Computed values

Within GGA-PBEsol, MnPdF4 (space group Cmmm) (FM ordering) is found to have a formation energy of -1.70 eV per atom.
CsSnF3 (space group Pm-3m) was studied in HSE06@PBE, where its computed band gap E_g equals 2.22 eV.
BaZrO2Se (space group P4/mmm) was studied in GGA-PBE, where its bulk elastic modulus equals 98 GPa.
Within r2SCAN meta-GGA, SnSi7 (space group P3m1) (keeping the GeSi7 lattice) is found to have a near-Fermi-level density of states (DOS, window half-width ≈ 0.2 eV) of 0.082 states/eV per atom.
cubic lithium bismuthide was studied in r²SCAN+D3(BJ), where its Poisson's ratio (Voigt–Reuss–Hill average) equals 0.177.
Within SevenNet-0 (machine-learned potential), lithium bismuthate (LiBiO3) (space group R-3) is found to have a bulk elastic modulus of 61 GPa.
Within PET-OMAD-S (machine-learned potential), Sn2S2SeTe (space group P3m1) (ordered P3m1 structure with 10% unlike-atom pairs) (remark: doubtful: it includes the strain energy of another functional's geometry) is found to have a formation energy of -0.29 eV per atom.
Within GGA-PBEsol, a nanosheet of TiVZrS6 is found to have an avg. NN distance r_NN of 2.389 angstrom, a vertical height h between the lowest and highest atoms of 2.978 angstrom, a cell length a of 3.376 angstrom, a lattice parameter b of 17.58 angstrom and an average distance from the Zr site to its 6 nearest neighbors of 2.521 angstrom.
Within r2SCAN meta-GGA, In5PAs4 (space group R3m) is found to have a cell length a of 4.290 angstrom, a lattice constant c of 52.55 angstrom, a ρ of 5.381 g cm⁻³ and an avg. NN distance r_NN of 2.617 angstrom.
Ag6GeWS8 (space group Pm) was studied in PET-OMat-S (machine-learned potential) (remark: without LO-TO splitting), where its highest optical phonon frequency at Γ equals 440 cm-1.
Ge2Si (space group I-4m2) (+2% biaxial strain parallel to (001)) was studied in r2SCAN meta-GGA, where its frequency of the lowest Γ-point optical mode (negative values denote imaginary frequencies) equals 93.68 cm-1.
GaInAsSb (space group P3m1) was studied in GGA-PBE, where its cell volume per atom equals 29.8 Å3/atom.
Within GGA-PBEsol, Zn6SeS2Te3 (space group P31m) is found to have a Debye temperature from elastic constants of 257.5 K.
InAl2Sb2As (space group P3m1) was studied in GW (G0W0 from PBEsol), where its computed band gap E_g equals 0.77 eV.
GaAl2As2Sb (space group Cm) was studied in MACE-MPA-0+D3(BJ) (machine-learned potential), where its formation energy equals -0.27 eV per atom.
Within r2SCAN meta-GGA, Al5In3P2Bi2Sb4 (space group Cm) (remark: doubtful: it includes the strain energy of another functional's geometry) is found to have a formation energy of -0.20 eV per atom.